Task: estimate the DFT (r2SCAN) result for the (100) facet of B2CoV (#119) (7.4 Å film).
Answer: surface energy 3.9 J/m²

Q: What does DFT (r2SCAN) give for the (010) facet of ordered Sn0.5Si0.5O2 (#65) (9.7 Å film)?
A: The surface energy is 1.5 J/m².

Q: What does DFT-LDA give for the (11-20) facet of CuPt-ordered GaAs0.5Sb0.5 (4.2 Å film) (remark: doubtful: it includes the strain energy of another functional's geometry)?
A: The surface energy is 0.6 J/m².

Q: What does DFT (PBEsol) give for the (11-20) surface of wurtzite AlSb (P63mc) (6.5 Å film)?
A: The surface energy is 0.6 J/m².

Q: What does DFT (PBEsol) give for the (100) facet of cuprostibite (dicopper antimonide) (5.9 Å film)?
A: The surface energy is 1.1 J/m².

Task: estimate the EAM (force field) result for the (0001) facet of Au2Cu (#164) (6.7 Å film).
Answer: surface energy 1.2 J/m²

Task: estimate the DFT (PBE) result for the (100) facet of As2Ga3Sb (#119) (8.2 Å film) (remark: doubtful: it includes the strain energy of another functional's geometry).
Answer: surface energy 0.5 J/m²

Q: What does PET-OMat-S (machine-learned potential) give for the (11-20) surface of Ag2CeAs2 (P-3m1) (8.7 Å film)?
A: The surface energy is 0.8 J/m².

Q: What does DFT (PBEsol) give for the (010) facet of B2FeNi (#31) (5.1 Å film) (remark: doubtful)?
A: The surface energy is 2.8 J/m².

Task: estimate the PET-OMat-S (machine-learned potential) result for the (10-10) facet of wurtzite gallium phosphide (#186) (10.0 Å film).
Answer: surface energy 0.6 J/m²
In experiments on GaP (F-43m), the surface energy is 1.5 J/m² (single crystal, (110) face, indentation bend fracture).

Q: What does DFT (PBEsol) give for the (11-20) surface of CSi3 (P3m1) (5.1 Å film)?
A: The surface energy is 1.0 J/m².

Q: What does SevenNet-0 (machine-learned potential) give for the (101) facet of bismuth oxyselenide (Bi2O2Se) (#139) (7.5 Å film)?
A: The surface energy is 0.4 J/m².

Q: What does DFT (PBE) give for the (11-20) facet of nickel monoaluminide (NiAl) (#166) (8.2 Å film)?
A: The surface energy is 1.7 J/m².

Task: estimate the DFT (r2SCAN) result for the (110) facet of chalcopyrite silver gallium selenide (8.4 Å film) (remark: doubtful: it includes the strain energy of another functional's geometry).
Answer: surface energy 0.3 J/m²

Task: estimate the SevenNet-0 (machine-learned potential) result for the (110) facet of CoMnNiPd (#25) (8.6 Å film).
Answer: surface energy 1.2 J/m²

Task: estimate the DFT (PBEsol) result for the (001) facet of sodium hydrosulfide (NaHS) (#11) (11.6 Å film).
Answer: surface energy 0.2 J/m²